Computed values

A Zn atom (bonded to 4 O; 3.18 Å from the defect) at interstitial H (charge -1; as H on metal; nearest metals Zn at 1.6 Å, Zn at 1.7 Å, Zn at 3.2 Å, Zn at 3.2 Å and Zn at 3.2 Å) in non-crystalline In-Zn oxide of metal composition In:Zn = 1:2 was studied in LAK on r2SCAN geometries (remark: such values missed their lab check; a learned potential made the glass; usually not the lowest form at this charge), where its ⁶⁷Zn quadrupolar coupling constant C_Q equals -18.9 MHz.

A Zn atom (bonded to 4 O; 3.97 Å from the defect) at an O vacancy holding two H (charge +2; as one H on metal and a hydroxyl; the missing O was bonded to 4 Zn; nearest metals Zn at 1.8 Å, Zn at 1.9 Å, Zn at 2.1 Å, Zn at 2.4 Å and Zn at 3.4 Å) in non-crystalline Ga-Zn oxide of metal composition Ga:Zn = 1:2 was studied in HSE06 on r2SCAN geometries (remark: such values missed their lab check; a learned potential made the glass), where its ⁶⁷Zn quadrupolar coupling constant C_Q equals 35.3 MHz.

Within HSE06 on r2SCAN geometries, a Zn atom (bonded to 5 O; 3.99 Å from the defect) at an O vacancy (charge 0; the missing O was bonded to 1 Ga and 2 Zn; nearest metals Zn at 1.6 Å, Zn at 1.6 Å, Ga at 2.4 Å, Zn at 2.7 Å and Zn at 2.8 Å) in amorphous Ga-Zn oxide (Ga:Zn = 1:5) (remark: such values missed their lab check; a learned potential made the glass) is found to have a ⁶⁷Zn quadrupolar coupling constant C_Q of -23.5 MHz.

A Zn atom (bonded to 4 O; 3.52 Å from the defect) at an O vacancy (charge +2; the missing O was bonded to 1 In and 2 Zn; nearest metals Zn at 2.1 Å, Zn at 2.1 Å, In at 2.5 Å, In at 3.4 Å and Zn at 3.5 Å) in amorphous In-Zn oxide (In:Zn = 1:1) was studied in r2SCAN (remark: such values missed their lab check; a learned potential made the glass), where its ⁶⁷Zn quadrupolar coupling constant C_Q equals 11.9 MHz and its EFG tensor asymmetry equals 0.82.